{"formula": "BaMg10Ag2", "sg": "Fmmm", "xc": "r²SCAN", "volume [Å³ per atom]": 23.8}
{"formula": "PdPt5Sn2", "sg": "Pbam", "xc": "r²SCAN", "volume [Å³ per atom]": 16.2}
{"formula": "FrKAuSb", "sg": "P2_1/m", "xc": "r2SCAN+rVV10", "volume [Å³ per atom]": 37.5}
{"formula": "K3BaPu2O9", "sg": "Cm", "xc": "r²SCAN", "volume [Å³ per atom]": 17.1}
{"formula": "RbBi2F8", "sg": "C2/m", "xc": "r²SCAN", "volume [Å³ per atom]": 15.3}
{"formula": "Li2TlSb", "sg": "Fm-3m", "xc": "r²SCAN", "volume [Å³ per atom]": 21.9}
{"formula": "Ag4Cl5", "sg": "P-1", "xc": "r2SCAN+rVV10", "volume [Å³ per atom]": 21.6}
{"formula": "CrFe2Ni2", "sg": "P-1", "xc": "r²SCAN", "volume [Å³ per atom]": 11.6}
{"formula": "MgPd4Zn", "sg": "C2/m", "xc": "r²SCAN", "volume [Å³ per atom]": 14.7}
{"formula": "CaCu2O3", "sg": "Cmmm", "xc": "r²SCAN", "volume [Å³ per atom]": 11.8}
{"formula": "Nb2RhIr", "sg": "P4/mmm", "xc": "r²SCAN", "volume [Å³ per atom]": 15.7}
{"formula": "VFeP", "sg": "P2_1/m", "xc": "r²SCAN", "volume [Å³ per atom]": 11.5}
{"formula": "TlNpTiO6", "sg": "P312", "xc": "r²SCAN", "volume [Å³ per atom]": 16.8}
{"formula": "K6O(SO4)2", "sg": "Fm-3m", "xc": "r²SCAN", "volume [Å³ per atom]": 18.3}
{"formula": "MgFeV(P2O7)2", "sg": "P1", "xc": "r2SCAN+U", "volume [Å³ per atom]": 12.3}
{"formula": "Cs3Ca2PbI9", "sg": "P-3m1", "xc": "r2SCAN+rVV10", "volume [Å³ per atom]": 47.0}
{"formula": "MnCoNiZn", "sg": "F-43m", "xc": "r²SCAN", "volume [Å³ per atom]": 11.7}
{"formula": "TlIn2UTe4", "sg": "P2/m", "xc": "r2SCAN+rVV10", "volume [Å³ per atom]": 33.7}
{"formula": "ScCuAg", "sg": "I4mm", "xc": "r²SCAN", "volume [Å³ per atom]": 16.7}
{"formula": "SrCu3Hf4O12", "sg": "Im-3", "xc": "r2SCAN+U", "volume [Å³ per atom]": 11.7}
{"formula": "Mg2Ag7In2", "sg": "Imm2", "xc": "r²SCAN", "volume [Å³ per atom]": 19.1}
{"formula": "Ba3Ti20O40", "sg": "C2/m", "xc": "r2SCAN+U", "volume [Å³ per atom]": 12.2}
{"formula": "CdZn2(PO4)2", "sg": "P-1", "xc": "r²SCAN", "volume [Å³ per atom]": 11.7}
{"formula": "La4Ir2Sn", "sg": "Cmcm", "xc": "r²SCAN", "volume [Å³ per atom]": 30.6}